First-principles data

Task: estimate the PET-OMat-S (machine-learned potential) result for Cd4SSeTe2 in Pm (-1.5% biaxial strain in the (001) plane).
Answer: V/N 31.6 Å³/atom

Task: estimate the AM05 result for cubic Mo₂Co in #225 (under 6 GPa).
Answer: V/N 14.7 Å³/atom

Task: estimate the MACE-MPA-0 (machine-learned potential) result for trigonal InGaAsSb in #156 ((0001) plane strained biaxially by -1.2%).
Answer: V/N 29.7 Å³/atom

Task: estimate the MACE-MPA-0 (machine-learned potential) result for trigonal GaAl₂P₂As in #156.
Answer: V/N 21.6 Å³/atom